Crystal, Symmetry, Theory, Effective mass of electrons [m_e]
Cd3Be2S4Se, "R3m, #160", mBJ, 0.32